Zr6PtSb2 (P-62m) was studied in SevenNet-l3i5 (machine-learned potential), where its mean atomic volume equals 22 Å³/atom.
BaTiIrGa (F-43m) was studied in SevenNet-l3i5 (machine-learned potential) (remark: doubtful: the cell is unstable against strain in DFT), where its bulk modulus B equals 104 GPa.
PtAgCuAl (P42/mmc) was studied in HSE06 (remark: without LO-TO splitting), where its maximum zone-center phonon frequency (no LO-TO splitting) equals 299 1/cm.
Within PBEsol, PtPdNi2Si2 (P4mm) (+1.6% uniaxial strain along [001]) is found to have a ρλ along the c-axis of 33.26 10⁻¹⁶ Ω m², a strain energy per atom of 2.649 meV atom⁻¹ and a uniaxial normal stress (compression negative) of 4.110 GPa.
Ba2PtO4 (Pbam) was studied in r²SCAN (remark: without LO-TO splitting), where its maximum zone-center phonon frequency (no LO-TO splitting) equals 567 1/cm.
InAl2As2Sb (Pm) (on the lattice of GaAl2As2Sb) was studied in HSE06, where its theoretical direct gap E_g,dir equals 0.983 eV.
Within PBEsol on HSE06 bands + SOC, Al3P2As (I-4m2) is found to have a hole mobility in the ab plane at 300 K of 165.5 cm2/V·s, a c-axis hole mobility at 300 K of 135.3 cm2/V·s, a mean in-plane hole mobility at 300 K (plane of strain) of 165.5 cm2/V·s and a hole mobility μ_⊥ at 300 K (perpendicular to the strain plane) of 135.3 cm2/V·s.
BaGaTaO5 (C2/c) was studied in r²SCAN, where its low-frequency dielectric constant equals 22.
Within PET-OMat-S (machine-learned potential), InGa2S2 (R3m) (remark: without LO-TO splitting) is found to have a maximum zone-center phonon frequency (no LO-TO splitting) of 236 1/cm.
HfNb2Au (P4/mmm) was studied in MS-B86bl, where its mean atomic volume equals 18 Å³/atom.
Within r²SCAN, LaNiGe (P4/nmm) is found to have a theoretical density of 7.140 g/cm3, a mean NN distance of 2.640 angstrom, an a-axis lattice constant of 4.272 angstrom, a cell parameter along the c axis of 6.888 angstrom and a mean bond length between the Ni site and its 4 nearest neighbours of 2.466 angstrom.
B1 gallium nitride (+1.5% biaxial strain in the (110) plane) was studied in LDA, where its minimum optical phonon frequency ω_min at the Γ point (imaginary modes negative) equals 160.5 1/cm.